DFT results

[RPBE//rev-vdW-DF2] Al(C2H5)Cp adsorbed on Al/Ir-terminated IrAl(110) (remark: the same calculation in rev-vdW-DF2 missed its lab check): formation energy (against Al(s), CH4(g) and H2(g)) = 6.38 eV
[HSE06] zinc-blende cadmium sulfide, Cr interstitial (Cr(i)), atoms exchanged with reservoirs of the pure elements (remark: a lower state may be missing; a hybrid suits this metal reservoir poorly; not checked against measurements): formation energy with Fermi level in mid gap = 0.22 eV, most stable charge with Fermi level in mid gap = 2 e, formation energy with Fermi level at valence band top (charge +3) = -1.90 eV, formation energy with Fermi level at valence band top (charge +2) = -1.89 eV, formation energy with Fermi level at valence band top (charge +1) = -0.77 eV
[r2SCAN+rVV10] β-Si3N4(0001) with 6.0 OH and 6.0 NH per nm², reaction O-[C3H9Si]* + MoO2Cl2 → O-MoOCl2(O[C3H9Si])* at a full inhibitor layer of (dimethylamino)trimethylsilane (bound by SiMe3(NMe2) + H* → SiC3H9* + C2H7N; 2.0 per nm²), less one molecule per cell,, 1.50 nm² cell (remark: an unconfirmed saddle; the slab has a lower form): Bader charge of the reacting Si atom at the transition state = 3.00 e, Bader charge of the reacting Mo atom at the transition state = 2.55 e
[r2SCAN+rVV10] free-standing Hf0.5Zr0.5O2 slab (parent phase: non-polar orthorhombic Pbcn, orientation: (010), cation layers: 4), clean slab, Hf and Zr on alternating planes, indexed to a 4.9 × 5.7 × 5.2 Å bulk cell (remark: not checked against measurements): surface energy (mean of both faces) = 1.59 J/m2, energy relative to the bulk monoclinic (P21/c) phase = 771.3 meV per cation, energy of the crystal that it was cut from relative to the bulk monoclinic (P21/c) phase = 131.9 meV per cation, magnitude of the difference between its faces' vacuum levels = 0.17 eV
[DD-r2SCAN] germanium, substitutional Mg (Mg(Ge)), lowest-energy configuration for each charge state: transition level above valence band (-1/-2) = 0.17 eV, pressure coefficient of the transition level's height above the valence band (-1/-2) = 7 meV/GPa, pressure coefficient of the transition level's depth below the conduction band (-1/-2) = 42 meV/GPa [observed: Ge (Fd-3m): defect level above the valence band 35.85 meV (for Mg, neutral double acceptor, optical absorption and/or photoconductivity)]
[ωB97M-V/SMD//B3LYP-D4 with 12 explicit outer waters plus a DLPNO-CCSD(T) correction found without them] solution equilibrium F^- + [Co(H2O)6]^3+ <=> [CoF(H2O)5]^2+ + H2O with water as the solvent (remark: the same calculation in ωB97M-V/SMD missed its lab check; the method's mean absolute error on like measurements is 2.3 log units): log10 of the binding constant at 25 °C = 7.4
[r2SCAN+rVV10] unsupported 8-cation-layer (011) slab cleaved from ferroelectric o-HfO2 (Pca21), top and bottom surfaces each with 1 adsorbed H2O per 37 Å² cell, polar direction c (remark: not checked against measurements; includes the effect of the field from its faces' net charge): excess stress per face along the cell's 5.22 Å edge (positive if tensile) = -1.34 N/m, excess stress per face perpendicular to the cell's 5.22 Å edge (positive if tensile) = 0.46 N/m, magnitude of the shear excess stress per face along the cell's 5.22 Å edge = 0.07 N/m
[LDA] monoclinic (P21/c) ZrO2 with Al on 3.12% of the cation sites and Ta on 3.12% of the cation sites, stress-free, one quasi-random Zr30AlTaO64 cell (remark: not checked against measurements): shortest edge of the pseudocubic cell = 5.070 Å, middle edge of the pseudocubic cell = 5.154 Å, longest edge of the pseudocubic cell = 5.239 Å
[PBEsol Born charges] α-cristobalite SiO2(101) with 4.9 NH2 per nm², cell's unreacted N-H bonds (2, held in place) around the step N-H* + HfCl4 → N-HfCl3* + HCl, 1.6 nm² cell (remark: not checked against measurements; one of several forms of this termination; the product may have lower forms; rough, from few k-points): summed infrared intensity of their stretches (after the step, field normal to the surface) = 11 km/mol
[r2SCAN] amorphous In-Zn oxide (In:Zn = 1:3), O atom (bonded to 1 In and 3 Zn at 1.96 to 2.12 Å), defect-free, quenched sample 4 (remark: such values missed their lab check; a learned potential made the glass): quadrupole coupling C_Q of ¹⁷O = -2.92 MHz, field-gradient asymmetry η = 0.39
[r2SCAN + T-matrix and Boltzmann transport] 4H-SiC in P63mc, Fe on C's site, 4H polytype, quasi-cubic (k) C site, charge +2, 2 unpaired electrons, Fe relaxed off the site, no free-carrier scattering, 1e20 defects/cm³, averaged over directions (remark: this method missed its lab check on dopants that give free carriers; leaves out scattering by the defect's spin or reorientation; may not be converged in the phonon mesh): lattice thermal conductivity at 300 K (with only the defect's mass change) = 237 W/(m K)
[PBEsol] Al monovacancy on the mixed Al–Zr termination of L1_2-ordered Al3Zr(111), ideal bulk termination (remark: not checked against measurements): effective formation energy (against the bulk, stoichiometric crystal at 300 °C) = 1.77 eV